Crystal, Space group, Functional, Flat-surface absorptance averaged over the solar spectrum [%], Negative of the ratio of the real to the imaginary part of the permittivity at 633 nm, Power reflection coefficient at 633 nm [%], Daylight transmittance at a film thickness of 10 nm [%], Reflectivity difference ΔR between polarisations at λ = 633 nm [points], avg. imaginary dielectric constant from band-to-band transitions (800–2500 nm)
LiNiAs, R-3m, r²SCAN, 44, 0.46, 56, 42, 32, 19.6